Calculations on substitutional Hf (Hf_{Si}) in silicon (neutral, Hf relaxed off-center, defect concentration 1 × 10²⁰ cm⁻³) with r²SCAN + T-matrix and Boltzmann transport (remark: this method missed its lab check) yield an average phonon-defect scattering rate at 1 THz due to the mass difference only of 1.0 ns⁻¹, an average phonon-defect scattering rate at 1.5 THz due to the mass difference only of 8.6 ns⁻¹, an average phonon-defect scattering rate at 2 THz due to the mass difference only of 81 ns⁻¹, an average phonon-defect scattering rate at 3 THz due to the mass difference only of 190 ns⁻¹, an average phonon-defect scattering rate at 4 THz due to the mass difference only of 79 ns⁻¹ and an average phonon-defect scattering rate at 6 THz due to the mass difference only of 72 ns⁻¹.